DFT results

- MnCuBr6 [C2/m], bismuth-on-copper substitution, 1-in-4 replacement: r2SCAN+rVV10 (remark: doubtful) substitution energy E_sub -1.65 eV
- Rb2SiS3 [C2/m], K substituting for Rb (5-fold site), 1 in 12: PBEsol substitution energy E_sub 0.06 eV